DFT results

AgTe₅(001) slab in Cmcm; r2SCAN+rVV10; work function 5.05 eV
RuSi₂ in Cmce; DD-RSH-CAM with spin-orbit coupling; theoretical band gap 0.76 eV
Mg8V5O16 in P1; HSE06 hybrid DFT; theoretical least direct gap 1.47 eV
cubic BaTiO₃ in Pm3̄m; r2SCAN+rVV10; bulk modulus 186 GPa; vs experiment: bulk modulus = 200 GPa (cubic perovskite)